First-principles data

Mg4TeSe3 [P63mc]
functional: PBEsol+D3
remark: doubtful: it includes the strain energy of another functional's geometry
energy of mixing from MgTe and MgSe in the P63mc structure: 8.045 meV/atom